In-Zn-O in the amorphous phase (In:Zn at. ratio 5:1), O atom (bonded to 3 In and 1 Zn; 3.82 Å from the defect) at interstitial H (charge -1; as H on metal; nearest metals In at 1.9 Å, In at 1.9 Å, In at 3.2 Å, In at 3.2 Å and In at 3.5 Å) by HSE06 on r²SCAN geometries (remark: such values missed their lab check; a learned potential made the glass; usually not the lowest form at this charge; includes a lasting rearrangement of the glass) → quadrupole coupling C_Q of ¹⁷O -2.29 MHz
Ga-Zn-O in the amorphous phase (Ga:Zn at. ratio 1:1), Ga atom (bonded to 4 O; 3.88 Å from the defect) at interstitial H (charge -1; as H on metal; nearest metals Zn at 1.7 Å, Zn at 1.7 Å, Ga at 3.1 Å, Ga at 3.2 Å and Ga at 3.4 Å) by r²SCAN (remark: such values missed their lab check; a learned potential made the glass; usually not the lowest form at this charge) → quadrupole coupling C_Q of ⁷¹Ga 21.8 MHz, field-gradient asymmetry η 0.80
bare wurtzite ZnO(10-10) surface, surface Zn atom (bonded to 3 O, and to F of the adsorbate; 0.1 Å above the adsorbate-free surface's top heavy atom; Zn-O 1.96 to 2.09 Å, Zn-adsorbate F 1.90 Å) beside reacted NF3 (split into FN (on O) and 2 × F (on Zn)), 0.75 nm⁻² coverage by HSE06 ΔSCF on r²SCAN+rVV10 geometries (remark: its lab check passed, but had no case like this; its calibration, in a metal, may not carry over; other products may be lower) → core-level Zn 2p3/2 binding energy (from the vacuum level of the adsorbate-free surface, calibrated to one measured line) 1026.95 eV
sinoite (disilicon dinitride oxide), iron dopant on a silicon site (Fe_{Si}), μ_tot(q = +1) = 3 μB, μ_tot(q = 0) = 4 μB by HISS (remark: the spin is unsure; such values missed their lab check) → vertical emission energy if radiative (electron capture at charge +1) 5.81 eV, vertical photoionization energy (hole release from charge +1) 1.62 eV
(101) surface of α-cristobalite SiO2 with 4.9 Q³ silanols per nm², reaction Y-O-H* + Ti(OMe)4 → Y-O-Ti(OMe)3* + MeOH (next cycle's ligand exchange; following O-H* + YCp3 → O-Y(C5H5)2* + CpH and then O-Y(C5H5)2* + H2O → O-Y(C5H5)(OH)* + CpH and then O-Y(C5H5)(OH)* + H2O → O-Y(OH)2* + CpH; the grafted Y is bonded to three O and one OH of the surface), 1.63 nm² supercell by r²SCAN+rVV10 (remark: a surface group had already gained or lost an atom, unlike in the equation; the reference surface relaxed to a lower form; the starting fragment isn't quite the equation's) → highest occupied level of the slab (after the step, with any gaseous product gone, relative to vacuum) -6.74 eV, lowest unoccupied level of the slab (after the step, with any gaseous product gone, relative to vacuum) -1.78 eV, change in the cell's outward dipole (after the step, with any gaseous product gone, from the surface before the step) -0.19 e Å
Co on the Si site at the (101) twin boundary in MnP-type NiSi, 0.99 solutes per nm² of boundary by r²SCAN + Landauer transport (remark: this method missed its lab check on pure metals' clean boundaries; a lower structure may exist; what a magnetic solute adds depends strongly on the functional; may not be converged) → specific resistance of one spin channel alone (spin up) 4.51 fΩ m², specific resistance of one spin channel alone (spin down) 4.85 fΩ m²
α-quartz GeO2 (P3121), Al on Ge's site, charge 0, spin 1/2, about C1 symmetry, nucleus: O with 1 Al at 1.70 Å and 1 Ge at 1.71 Å, 2.77 Å from the atom with the most spin by HSE06 (remark: HSE06, which gave the structure, may spread the hole too far) → net p spin on the atom (in its PAW sphere) 0.033 electrons
a-InGaZnO4 obtained at a quenching rate of 3 K ps⁻¹, O atom (bonded to 1 Ga and 2 Zn; 2.74 Å from the defect) at an O vacancy with one H 4.4 Å away (charge +1; as H on metal; the missing O was bonded to 2 Ga and 1 Zn; the metals nearest to the vacant site are Ga at 1.8 Å, Ga at 2.0 Å, Zn at 2.7 Å, Zn at 2.9 Å and Zn at 3.2 Å) by r²SCAN (remark: such values missed their lab check; a learned potential made the glass) → quadrupole coupling C_Q of ¹⁷O 5.38 MHz, field-gradient asymmetry η 0.51
A-type lanthana, hafnium–hafnium complex (Hf_{La}–Hf_{La}), lowest formation energy configuration for each q by HSE06 (remark: not checked against measurements) → relaxation volume (charge 0) -3.1 Å³, slope of the formation energy with tensile biaxial strain in the (001) plane (charge 0) 183 meV/%, slope of the formation energy with tensile strain under uniaxial stress along [100] (charge 0, minimum over orientations) -56 meV/%, slope of the formation energy with tensile strain under uniaxial stress along [100] (charge 0, maximum over orientations) 77 meV/%
SiH(CH3)3* on Pt(111) by optB88-vdW//rev-vdW-DF2 (remark: the same calculation in rev-vdW-DF2 missed its lab check on binding energies) → harmonic free energy of adsorption at 10 Pa (200 °C) 0.45 eV, harmonic free energy of adsorption at 10 Pa (300 °C) 0.67 eV, harmonic free energy of adsorption at 10 Pa (400 °C) 0.89 eV
zirconium mononitride (Fm-3m, no. 225), uniaxial tension along [100] superimposed on a constant hydrostatic tensile stress of 2 GPa, other stress components relaxed, stress and strain relative to the hydrostatic state by RPBE (remark: past the first instability in r2SCAN) → true tensile stress (at 10% tensile strain) 23.8 GPa, true tensile stress (at 12.5% tensile strain) 23.9 GPa, true tensile stress (at 15% tensile strain) 23.0 GPa
amorphous phase of As2Se3, one N2 molecule, site of lowest insertion energy in one supercell, nearest atom of the unperturbed glass 2.76 Å from its center, tightest contact N–Se 3.13 Å by r²SCAN+rVV10 (remark: not checked against measurements; a learned potential made the glass) → solution energy (from the free gas, negative if bound) 0.03 eV, zero-point correction to the solution energy 0.04 eV